compound, system, method, remark, result
rutile TiO2 with 1 Sn for Ti in 8 formula units, "(101) film clamped to the lattice of MoO2, space group P1, the ideal rutile cell's axes", DFT-PBEsol, "the same calculation in r2SCAN+rVV10 missed its lab check; for one orientation of the dopants; the cell is polar, so this may be a frozen ferroelectric's response; r2SCAN+rVV10 missed a lab check of how strain shifts anatase's soft mode; undoped rutile TiO2 comes out much too soft", frequency of the soft mode polarized along a 72 cm⁻¹; soft-mode frequency (E ∥ b) 72 cm⁻¹; soft-mode frequency along the c axis 99 cm⁻¹; soft-mode share of the a-axis lattice permittivity 0.28; fraction of the b-axis ionic permittivity due to the soft mode 0.12; fractional soft-mode contribution to ε_ion along c 0.50
"Ta:HfO2, monoclinic P21/c, with Ta on 12.5% and compensating vacancies on 3.12% of the cation sites", "no applied stress, one SQS realization with cell contents Hf27Ta4O64", DFT (LDA), not checked against measurements, calculated VBM–CBM gap (counting any defect levels) 3.51 eV
CH2NH2(ads) → CHNH2(ads) + H(ads) on the Mo(111) surface, -, RPBE//rev-vdW-DF2, not checked against measurements, Δ_rE for separately adsorbed species 0.03 eV
a-Si3N4 with 4.3 NH2/nm² and 4.3 NH/nm², "Mo(CO)6 adsorbed on a full inhibitor layer of CF3COOH (bound by CF3COOH + NH2* → C2O2F3* + NH3; 3.4 per nm²), surface cell area 1.16 nm², p = 10 Pa", transition-state theory on r2SCAN+rVV10, not checked against measurements; one patch of a glass that a learned potential made; the slab has a lower form; with estimated vibrations, "base-10 logarithm of the equilibrium fractional coverage of the intact adsorbate at 250 °C, without reactions -6.7"